Calculated properties

At the HSE06 level, Cd on Sn's site in rutile SnO2 (P42/mnm) (charge -1, spin 1/2, about C2h symmetry, nucleus: Sn with 6 O at 2.06 to 2.07 Å, 4.21 Å from the atom with the most spin, mean of 4 alike) (remark: the isotropic part lacks core polarization) shows an isotropic component of the tin-119 hyperfine tensor of 17.5 MHz and an axial component b of the tin-119 hyperfine tensor (A∥ = A<sub>iso</sub> + 2b) of 0.22 MHz.
According to PBEsol on HSE06 geometries, the (Ti<sub>Hf</sub> + Sn<sub>Hf</sub>) complex in baddeleyite-type hafnium oxide (charge +1, spin 1/2, about C1 symmetry, nucleus: Sn with 7 O at 2.03 to 2.37 Å, part of the defect, 2.27 Å from the atom with the most spin) (remark: the isotropic part lacks core polarization) has an isotropic component of the tin-119 hyperfine tensor of 109 MHz and an axial component b of the tin-119 hyperfine tensor (A∥ = A<sub>iso</sub> + 2b) of 2.64 MHz.
At the PBEsol on HSE06 geometries level, Pt on Si's site next to Sn on Si's site in diamond cubic Si (Fd-3m) (charge -1, spin 1/2, about C1 symmetry, nucleus: Sn with 3 Si at 2.55 to 2.56 Å and 1 Pt at 2.56 Å, part of the defect, 2.56 Å from the atom with the most spin) (remark: not a gapped ground state in this method; sensitive to the k-mesh; the isotropic part lacks core polarization) shows an isotropic component of the tin-119 hyperfine tensor of 25.8 MHz and an axial component b of the tin-119 hyperfine tensor (A∥ = A<sub>iso</sub> + 2b) of 0.29 MHz.
According to DD-PBE0 on HSE06 geometries, O on As's site next to Sn on Ga's site in zinc-blende GaAs (F-43m) (charge +1, spin 1/2, about C3v symmetry, nucleus: Sn with 3 As at 2.61 Å and 1 O at 2.97 Å, part of the defect and with the most spin) (remark: this charge is never the stable one; the isotropic part lacks core polarization) has an isotropic component of the tin-119 hyperfine tensor of -4221 MHz and an axial component b of the tin-119 hyperfine tensor (A∥ = A<sub>iso</sub> + 2b) of -292 MHz.